CdSc2S4 (Fd-3m, no. 227) (temperature: 300, grain: 50) was studied in Boltzmann equation in PET-MAD, on a structure that the potential relaxed and DFT didn't, where its Tr(κL)/3 at 300 K (BTE, ML interatomic potential) equals 7.19 W/mK, its maximum directional lattice thermal conductivity κ_lat at T = 300 K (BTE with MLIP force constants) equals 7.19 W/mK, its phonon thermal conductivity κph in the direction where it is lowest, from the Boltzmann equation with an ML potential at 300 K equals 7.19 W/mK, its ratio of κL along the most conductive direction to that along the least conductive at 300 K (Boltzmann transport, ML interatomic potential) equals 1.00, its Tr(κL)/3 of the isotope-pure crystal at 300 K from the phonon Boltzmann equation with an ML interatomic potential equals 7.25 W/mK and its MLIP-predicted mean relative line width of the phonon modes at 300 K from the Peierls-Boltzmann equation equals 1.4 %. Ba3LaCu8P15 (C2/c) (temperature: 300) was studied in Boltzmann equation in PET-MAD, on a structure that the potential relaxed and DFT didn't, where its Tr(κL)/3 at 300 K (BTE, ML interatomic potential) equals 1.33 W/mK, its maximum directional lattice thermal conductivity κ_lat at T = 300 K (BTE with MLIP force constants) equals 1.60 W/mK, its phonon thermal conductivity κph in the direction where it is lowest, from the Boltzmann equation with an ML potential at 300 K equals 1.16 W/mK, its ratio of κL along the most conductive direction to that along the least conductive at 300 K (Boltzmann transport, ML interatomic potential) equals 1.38, its Tr(κL)/3 of the isotope-pure crystal at 300 K from the phonon Boltzmann equation with an ML interatomic potential equals 1.33 W/mK and its MLIP-predicted mean relative line width of the phonon modes at 300 K from the Peierls-Boltzmann equation equals 2.1 %.